Crystal; Space group; Theory; Cell volume per atom [A^3/atom]
Mg2(SO4)S; I-42d, tetragonal; r²SCAN+rVV10; 16.2
Fe3Ni4Zn; P4/mmm, tetragonal; DFT-r2SCAN; 11.3
HfTaMoSe6; P-1, triclinic; r²SCAN+rVV10; 23.0
Ce2CoSe4; Pc, monoclinic; DFT-r2SCAN; 26.4
Rb4Ba6Ni5Ir5O30; P-3m1, trigonal; DFT-r2SCAN; 13.6
Sr3MgAs2F4; R3m, rhombohedral; r²SCAN+rVV10; 19.8
MgSnN2; Pna21, orthorhombic; HSEsol; 13.6
FeReF7; C2/c, monoclinic; HSE06+D3; 15.9
SrCo2GeO6; P-1, triclinic; r²SCAN+U; 12.3
WMo2N6; Pm, monoclinic; DFT-r2SCAN; 11.6
Sr2Zn2TiN4; C2/m, monoclinic; DFT-r2SCAN; 14.8
Mg5Se3; I4/mmm; r²SCAN+rVV10; 21.9
Be2PdBr4Cl2; C2/m, monoclinic; optB86b-vdW; 25.6
Ba2RuO4(O2); Pbcm; DFT-r2SCAN; 19.7
ScSiS3; R-3, rhombohedral; r²SCAN+rVV10; 21.2
ZrTa3Fe7Co; P3m1, trigonal; DFT-r2SCAN; 13.8